First-principles data

r2SCAN+rVV10 predicts that the band of the symmetric C-H stretch of CH3 bonded to Si (3 modes per cell) at the reacting site after the step O-H* + SiMe3(NMe2) → O-SiMe3* + HNMe2 on dehydrated a-SiO<sub>2</sub> with 1.4 free OH groups per nm² and strained, exposed Si atoms (supercell cross-section 1.5 nm²) (remark: such values missed their lab check in r2SCAN+rVV10; one small patch, and a learned potential made the glass; the product may have lower forms) has a lowest harmonic frequency in the band of 3006 cm^-1 and a ν̃_harm of the band's highest-wavenumber component of 3017 cm^-1.